Q: What does PBEsol give for tetragonal Ga6CoLa in P4/mmm, no. 123 (remark: without LO-TO splitting)?
A: The top optical phonon is 265 cm-1.

Task: estimate the PET-OMat-S (machine-learned potential) result for InGeP in Cm (remark: without LO-TO splitting).
Answer: top optical phonon 272 cm-1